Simulation summary

Compound, Symmetry, Theory, ΔE(VB1–VB2) [eV]
CsMgGaF6, "Imma, no. 74", r2SCAN, 0.00
C16H12Br2N4O, "Fdd2, no. 43", r²SCAN+rVV10, 0.00